Simulation summary

Compound & Symmetry & Theory & Remark & E$_f$ [eV atom⁻¹] & observed \\
\hline
double perovskite Ba$_2$MgTeO$_6$ & - & PBEsol & - & -2.4 & - \\
Au$_2$K$_2$I$_3$Cl$_3$ & Fmm2, orthorhombic & PBE & - & -0.9 & - \\
TaNbTe8 & P422 & PBEsol & - & -0.3 & - \\
Pd$_6$FeMn & P4/mmm, tetragonal & PBE & - & -0.2 & - \\
Ni$_4$Co$_3$Ge$_4$ & P3m1, trigonal & r2SCAN & doubtful: it includes the strain energy of another functional's geometry & -0.1 & - \\
AlB$_3$N$_3$P & P3m1, trigonal & PET-OMAD-S+D3(BJ) (machine-learned potential) & doubtful: it relaxed to a cell whose proportions differ from the given one's by over 8% & -0.2 & - \\
BiZrBaNaO$_6$ & F$\bar{4}$3m, cubic & SevenNet-l3i5 (machine-learned potential) & - & -2.1 & - \\
Zn$_2$SSe & R$\bar{3}$m, rhombohedral & r2SCAN & doubtful: it includes the strain energy of another functional's geometry & -0.6 & - \\
Cu$_2$NiCo & P3m1, trigonal & PET-OMat-S (machine-learned potential) & - & 0.1 & - \\
Mo3ReSe8 & Pmm2 & r²SCAN+rVV10 & - & -0.6 & - \\
Pb$_3$GeSn$_2$ & P3m1, trigonal & rev-vdW-DF2 & - & 0.2 & - \\
InScN$_2$ & Pmm2, orthorhombic & MACE-MPA-0 (machine-learned potential) & - & -0.8 & - \\
GaCr$_3$Cu$_2$O$_8$ & R$\bar{3}$m, rhombohedral & PBE+U & - & -1.9 & - \\
NiNb & R$\bar{3}$m, rhombohedral & LDA & - & 0.2 & NiNb (phase not stated): formation enthalpy = -45.2 kJ/mol \\
HfZr2TiS8 & P-4m2 & SevenNet-0 (machine-learned potential) & - & -1.3 & - \\
Si$_3$CGe$_2$ & Cm, monoclinic & PBE & doubtful: it includes the strain energy of another functional's geometry & 0.2 & - \\